Relaxed structures from a DFT study of Si on Y's site next to a vacancy of O in Y2O3 (Ia-3); on the Y site with 6 O at a mean 2.28 Å

They can include metastable forms, forms that only their symmetry keeps from distorting, and reference structures, such as a clean host or a free molecule. Many lattices were held, and may come from another functional. Learned potentials proposed many of the starting structures, and made any amorphous part.

A supercell with the defect (95 O, 1 Si and 63 Y atoms, net moment 1 μB), relaxed in HSE06:
159
Lattice="0 -10.6089 -10.6089 -10.6089 10.6089 0 10.6089 0 -10.6089" pbc="T T T"
Y 5.295 -5.293 -21.214
O 6.787 -6.687 -20.179
O 9.568 -9.152 -19.848
O 1.355 -1.02 -19.713
Y 7.609 -5.31 -18.57
Y -2.315 0.008 -18.547
Y 5.297 -2.647 -18.235
Y 0.012 2.631 -18.237
O 9.223 -6.376 -17.421
O 3.921 -4.261 -17.4
O 1.378 1.033 -17.388
O 6.348 -6.799 -17.294
O 1.042 -3.812 -17.28
O -1.053 -1.493 -17.289
O 6.779 -3.929 -16.969
O 3.808 -1.386 -16.964
O -1.495 1.372 -16.95
Y 7.949 -7.619 -15.913
Y 5.305 -5.316 -15.919
Y 2.657 -3.004 -15.909
Y -2.651 -2.301 -15.904
Y 0.002 -0.001 -15.904
Y 2.651 2.304 -15.909
O -1.487 -3.911 -14.872
O 9.119 -3.933 -14.895
O 1.491 -1.389 -14.868
O -3.876 1.376 -14.853
O 3.824 -6.735 -14.841
O 4.257 -3.834 -14.532
O -4.26 -1.491 -14.52
O 6.336 -1.483 -14.534
O 1.047 1.484 -14.528
O -1.05 3.797 -14.54
O 6.684 -6.35 -14.422
O 1.378 -4.276 -14.404
O -1.384 -1.04 -14.413
O 3.926 1.045 -14.418
O 3.809 -9.7 -14.259
Y 5.328 -7.922 -13.551
Y 0.002 -2.651 -13.605
Y -2.33 -5.285 -13.27
Y 3.012 -5.309 -13.266
Y 2.309 0 -13.258
Y 7.61 -0.003 -13.275
Y -2.285 5.314 -13.274
Y -2.999 0.01 -13.248
Y -0.051 -7.946 -13.05
Y -5.32 -2.651 -12.934
Y 5.304 -2.645 -12.918
Y 0.011 2.653 -12.911
Si -7.447 0.596 -12.736
O -6.792 -0.869 -12.218
O 1.415 -6.513 -12.129
O -3.949 -4.231 -12.117
O 6.684 -4.248 -12.109
O 3.931 -1.037 -12.096
O -1.361 1.04 -12.099
O 1.396 4.259 -12.092
O 4.336 -6.691 -11.983
O -1.044 -3.826 -11.996
O 1.05 -1.491 -11.992
O -4.185 1.524 -11.974
O 6.373 1.497 -11.984
O 4.266 3.831 -11.981
O -1.075 6.751 -12.008
O -1.505 -6.682 -11.682
O 3.811 -3.91 -11.658
O -3.88 -1.362 -11.651
O 6.807 -1.375 -11.656
O -1.468 3.922 -11.654
O 1.504 1.379 -11.65
Y 2.799 -7.599 -10.64
Y 0.004 -5.347 -10.628
Y 5.335 -5.255 -10.598
Y -2.657 -2.997 -10.618
Y -8.032 -2.294 -10.623
Y 2.652 -2.306 -10.61
Y 0.009 -0.004 -10.606
Y 5.311 0 -10.604
Y -5.287 0.081 -10.575
Y -2.613 2.33 -10.595
Y 7.972 2.309 -10.609
Y 2.652 3.002 -10.601
Y 0.011 5.323 -10.629
Y -2.638 7.594 -10.636
Y -0.09 10.457 -10.622
O 1.485 -3.955 -9.604
O -1.494 -1.388 -9.595
O -6.813 1.395 -9.508
O 3.82 1.38 -9.545
O -3.797 3.946 -9.549
O 1.506 6.695 -9.54
O -1.516 9.219 -9.548
O 1.078 -6.85 -9.275
O -6.357 -1.463 -9.272
O -1.381 -4.29 -9.152
O -4.256 -3.812 -9.237
O 4.268 -1.494 -9.234
O -1.031 1.481 -9.233
O 1.045 3.82 -9.229
O -6.671 4.247 -9.161
O -4.23 6.817 -9.225
O 1.383 -1.067 -9.116
O 6.687 1.049 -9.11
O -3.93 1.072 -9.111
O 3.929 4.264 -9.115
O -1.363 6.356 -9.119
Y -0.009 -2.669 -8.314
Y 5.3 2.644 -8.29
Y -5.288 2.671 -8.277
Y 0 7.944 -8.282
Y 2.296 -5.326 -7.98
Y -2.301 -0.009 -7.952
Y 2.307 5.3 -7.955
Y -7.618 -0.001 -7.944
Y 2.995 -0.01 -7.946
Y -2.983 5.322 -7.95
Y -0.005 2.642 -7.606
Y -5.307 7.951 -7.61
O -3.945 -1.044 -6.807
O 1.384 1.05 -6.835
O -1.375 4.272 -6.789
O -6.675 6.318 -6.841
O -3.937 9.58 -6.767
O 1.033 -3.872 -6.736
O -1.086 -1.504 -6.723
O -6.346 1.497 -6.673
O -4.256 3.828 -6.684
O 4.261 1.472 -6.627
O 3.828 -1.401 -6.362
O -1.53 1.392 -6.388
O -9.118 3.902 -6.374
O 1.499 3.934 -6.349
O -3.814 6.695 -6.343
Y -0.002 -5.315 -5.315
Y -2.646 -2.307 -5.313
Y -5.304 0 -5.305
Y 0.023 -0.008 -5.273
Y 2.58 2.303 -5.292
Y -2.662 2.997 -5.321
Y -5.315 5.31 -5.308
Y -0.003 5.308 -5.307
Y -7.995 7.594 -5.327
Y -5.323 10.562 -5.303
O 1.31 -1.545 -4.505
O -3.819 1.386 -4.258
O -6.798 3.923 -4.259
O 0.875 1.689 -4.105
O -1.101 3.862 -3.924
O -6.339 6.795 -3.932
O -1.418 -1.036 -3.817
O -3.943 4.265 -3.817
O -9.22 6.294 -3.829
Y 0.044 -2.606 -3.035
Y -5.304 2.657 -2.996
Y -7.608 5.311 -2.661
O -1.308 1.047 -1.5
O -9.743 8.924 -1.214
O -6.8 6.748 -1.059
